cubic NbN (No. 225), under uniaxial tension along [110], all other stress components relaxed by DFT (PBEsol) (remark: in r2SCAN the structure is unstable, or nearly so, even before it's strained) => σ<sub>true</sub> (tension, ε = 1%) 2.42 GPa, σ<sub>true</sub> (tension, ε = 2.5%) 6.56 GPa, σ<sub>true</sub> (tension, ε = 5%) 11.8 GPa, σ<sub>true</sub> (tension, ε = 6.2%) 13.9 GPa, σ<sub>true</sub> (tension, ε = 6.9%) 14.4 GPa, σ<sub>true</sub> (tension, ε = 7.2%) 14.5 GPa
amorphous SiO<sub>2</sub> surface with OH at an areal density of 4.1 nm⁻², N atom (in a molecule with no bond to the surface; bonded to 3 C; accepting an H bond from O) of intact adsorbed NMe3, at a coverage of 0.69/nm² by r²SCAN on r²SCAN+rVV10 geometries (remark: one small patch, and a learned potential made the glass; the surface is metastable, as it has a lower form; at best metastable, as a reacted form is lower) => net Bader charge of the nitrogen atom in the ground state -1.16 e, q<sub>Bader</sub>(N) with the core hole (hole charge included) -1.15 e, increase in the adsorbate's Bader electron population with the core hole (an overestimate of the charge transfer) 0.12
AlN(10-10), with one F on each top Al and one H on each top N, after adsorbing 4.3 HF per nm², 0.93 nm² surface cell by r²SCAN+rVV10 (remark: a rebuilt layer, which a real surface needn't reach) => initial-state mean Bader charge of the surface aluminum atoms that go on to bond 1 added F 2.51 e, post-modification mean Bader charge of surface Al bound to 1 added F 2.53 e, mean d(Al–N) of intact back bonds, pre-modification, surface Al receiving 1 added F 1.882 Å, mean Al–N back-bond length after modification, intact back bonds of surface Al bonded to 1 added F 1.857 Å
Mo2CoB2 (Immm) by r²SCAN+SOC (remark: not checked against measurements) => specific Sharvin conductance, (001) plane 0.577 ×10¹⁵ S/m², specific Sharvin conductance, (100) plane 0.709 ×10¹⁵ S/m², specific Sharvin conductance, (010) plane 0.800 ×10¹⁵ S/m², specific Sharvin conductance, (110) plane 0.733 ×10¹⁵ S/m², specific Sharvin conductance, (101) plane 0.694 ×10¹⁵ S/m², specific Sharvin conductance, (011) plane 0.746 ×10¹⁵ S/m²
hydroxylated (-111) face of monoclinic-phase HfO<sub>2</sub> bearing 2.3 terminal and 2.3 bridging OH groups per square nanometer, C atom (bonded to 3 H and N; one of 3 alike) of intact adsorbed NMe3, at a coverage of 0.76/nm² by HSE06 ΔSCF on r²SCAN+rVV10 geometries (remark: its lab check passed, but had no case like this) => C 1s XPS peak position on a binding-energy scale zeroed at the adsorbate-free surface's vacuum level and calibrated with one measured line 290.56 eV
second intermediate in the aqueous cleavage of the Si-N bond of Si(NH2)2F-NHSiH3 (a cluster model of silicon nitride) by F⁻, 2 further explicit waters, etchant at 1 mol/L, associative path; at this point: adduct by ωB97M-V/SMD//B3LYP-D4 => Si–N(leaving group) Wiberg bond index 0.74, q<sub>IAO</sub>(central Si) 1.81 e, q<sub>IAO</sub>(leaving N) -1.19 e, Wiberg bond index (WBI) for the new Si-O bond 0.72
brookite TiO<sub>2</sub>:Si (2 Si_Ti in 8 f.u.), one quasi-random cell, stress-free, space group Pc by r²SCAN+rVV10 (remark: not checked against measurements; the brookite cell's phonons weren't tested) => length of the shortest cell axis 5.030 Å, intermediate unit-cell length 5.311 Å, length of the longest cell axis 8.948 Å, V/f.u. 29.88 Å³, maximum atomic displacement from ideal positions 0.16 Å
oxygen vacancy in amorphous indium–gallium–zinc oxide (In:Ga:Zn atomic ratio 2:1:2), S2 (161-atom structural model) by DFT (r2SCAN) (remark: a learned potential made the glass; not checked against measurements; the RPA puts such levels lower in energy) => CTL (+2/0) depth from the CBM, most stable site at each charge -0.38 eV
monoclinic ZrO<sub>2</sub> (No. 14), F<sub>O</sub>-Cl<sub>O</sub> associate, defect charge +2, O site with CN = 3, host d(O–Zr) = 2.05–2.16 Å by DFT (r2SCAN) (remark: such values missed their lab check, which had only other elements) => defect-induced change in the 3d binding energy of one zirconium atom 2.0 Å from the center of the defect (initial-state model, relative to the perfect crystal) 0.54 eV, defect-induced change in the 3d binding energy of one zirconium atom 2.3 Å from the center of the defect (initial-state model, relative to the perfect crystal) 0.64 eV, defect-induced change in the 3d binding energy of one zirconium atom 2.7 Å from the center of the defect (initial-state model, relative to the perfect crystal) 0.64 eV, defect-induced change in the 3d binding energy of one zirconium atom 3.3 Å from the center of the defect (initial-state model, relative to the perfect crystal) 0.38 eV, defect-induced change in the 3d binding energy of one zirconium atom 3.9 Å from the center of the defect (initial-state model, relative to the perfect crystal) 0.55 eV
gaseous triethylarsine (AsEt3), As atom (bonded to 3 C), isolated molecule by r²SCAN ΔSCF on r²SCAN+rVV10 geometries (remark: its lab check passed, but lacked some of these elements; its calibration, in a metal, may not carry over) => As 3d5/2 BE (vs. E<sub>vac</sub>, one-point calibration to experiment) 47.22 eV
gaseous tris(dimethylamido)(methyl)tin (SnMe(NMe2)3), N atom (bonded to 2 C and Sn; one of 3 alike), free gas-phase molecule by r²SCAN on r²SCAN+rVV10 geometries => net Bader charge of the nitrogen atom in the ground state -1.30 e, q<sub>Bader</sub>(N) with the core hole (hole charge included) -1.19 e
gaseous AsH2(OtBu)⁺, doublet, cation of: (tert-butoxy)arsine by ωB97X-D3(BJ) (remark: the ion is at best metastable) => Hirshfeld charge on As 0.59 e, Hirshfeld net atomic charge of each hydrogen atom bonded only to the central arsenic atom 0.09 e, Hirshfeld (stockholder) charge of the t-butoxy moiety 0.25 e, As Hirshfeld spin population 0.56, Hirshfeld ρ<sub>s</sub> per terminal H at the central As 0.06, Hirshfeld α − β electron population of the tBuO ligand 0.31
e + AsH(NH<sub>2</sub>) → H + As(NH<sub>2</sub>)+ + 2e (dissociative ionization, gas phase) by ωB97M-V//ωB97X-D3(BJ) (remark: not checked against measurements) => thermochemical threshold at 0 K 10.34 eV
BuOH adsorbed on Ru(0001), with a quarter layer of O in hcp hollows (2×2), undissociated, 0.99 molecules/nm² by r²SCAN+rVV10 => net Bader charge of the adsorbate 0.06 e, change in surface work function due to the adsorbate -0.88 eV
tetragonal HfSiO<sub>4</sub> (No. 141), point defect N<sub>O</sub>, charge +3, spin 1, about C1 symmetry, nucleus: Si with 4 O at 1.58 to 1.77 Å, 2.4 Å from the atom with the most spin by PBEsol on HSE06 geometries (remark: this charge is never the stable one; a lower, rearranged state exists; the isotropic part lacks core polarization) => ²⁹Si a<sub>iso</sub> -23.3 MHz, ²⁹Si dipolar hyperfine coupling T (A∥ = a<sub>iso</sub> + 2T) -2.49 MHz
clean AlAs(110), gain peak (mostly the rock of CH3 bonded to C) in the infrared difference spectrum (after less before, reacting groups only, field normal to the surface, 20 cm-1 line width) of the step AsH2C(CH3)3(g) → AsHC(CH3)3* + H* (at two bonded surface atoms (bare Al and bare As)), cell area 1.4 nm² by r²SCAN+rVV10 (remark: not checked against measurements; the product may have lower forms) => IR intensity gain per cell, expressed as a single line of equal peak height 18 km/mol